Simulation summary

r²SCAN+rVV10 predicts that a parallel bilayer of MoSi2N4 with its upper layer shifted 1/6 of the cell's long diagonal from AbBcBbA AbBcBbA stacking (at -2% biaxial strain, sites lettered from the bottom, anions in capitals, AbBcBbA BcCaCcB is at 1/3) (remark: not checked against measurements) has an energy relative to AbBcBbA BcCaCcB stacking of 32.98 meV per unit cell, an interlayer spacing between the facing atomic planes of 3.222 Å and an electrostatic potential step (vacuum above minus below) of 21.6 mV.